DFT results

clean β-Si₃N₄(101̄0) surface, surface N atom (bonded to H and 2 Si; donating an H bond to N; level with the adsorbate-free surface's top heavy atom) beside reacted acetylacetone (enol) (split into C5H7O2 (on Si) and H (on N)), at a coverage of 0.76/nm²; r2SCAN ΔSCF on r2SCAN+rVV10 geometries (remark: its lab check passed, but had no case like this; other products may be lower); core-level N 1s binding energy (from the vacuum level of the adsorbate-free surface, calibrated to one measured line): 403.16 eV; core-level N 1s binding-energy shift (relative to the substrate's own line): -0.35 eV; initial-state part of the N 1s shift (relative to the substrate's own line): -0.68 eV; final-state (screening) part of the N 1s shift (relative to the substrate's own line): 0.33 eV
adsorbate-free Ir(111), N atom (bonded to 2 C and Al) of intact adsorbed Al(NMe2)3, at a coverage of 0.98/nm²; RPBE ΔSCF on r2SCAN+rVV10 geometries (remark: its lab check passed, but had no case like this); core-level N 1s binding energy (from the Fermi level, calibrated to one measured line): 397.11 eV
F-terminated amorphous SiO₂ (4.1 F nm⁻²), N atom (bonded to H, C and N) of intact adsorbed 1,2,4-triazole, at a coverage of 0.69/nm²; r2SCAN ΔSCF on r2SCAN+rVV10 geometries (remark: its lab check passed, but had no case like this; one small patch, and a learned potential made the glass; the surface is metastable, as it has a lower form); core-level N 1s binding energy (from the vacuum level of the adsorbate-free surface, calibrated to one measured line): 408.51 eV
hydroxylated anatase TiO2(001), with 4.7 terminal OH per nm², N atom (in C7H18NSi, which has no bond to the surface; bonded to H, 2 C and Si; donating an H bond to O) of reacted trimethyl(pyrrolidino)silane (turned into C7H18NSi (with H from the slab, with no bond to the surface)), coverage 0.78 per nm²; HSE06 ΔSCF on r2SCAN+rVV10 geometries (remark: its lab check passed, but had no case like this; the real surface's full reconstruction is left out; other products may be lower); core-level N 1s binding energy (from the vacuum level of the adsorbate-free surface, calibrated to one measured line): 406.45 eV
hydroxylated m-HfO₂(1̄11) surface with terminal OH, bridging OH and H₂O coverages of 2.3, 2.3 and 2.3 nm⁻², N atom (in C6H18N3Zr; bonded to 2 C and Zr; one of 2 alike) of the adsorbed product of the step O-H* + Zr(NMe2)4 → O-Zr(NMe2)3* + HNMe2, at a coverage of 0.76/nm²; r2SCAN ΔSCF on r2SCAN+rVV10 geometries (remark: its lab check passed, but had no case like this; the product may have lower forms); core-level N 1s binding energy (from the vacuum level of the adsorbate-free surface, calibrated to one measured line): 402.51 eV